First-principles data

Calculations on Zn3Mg3S2Te4 (P1) with DFT-LDA yield a mixing enthalpy with respect to Imm2 Zn3STe2 and Imm2 Mg3STe2 of 37.37 meV atom⁻¹.
Calculations on Zn5MgS2Te4 (Cm) with r²SCAN+rVV10 yield a mixing enthalpy with respect to Imm2 Zn3STe2 and Imm2 Mg3STe2 of -7.516 meV atom⁻¹.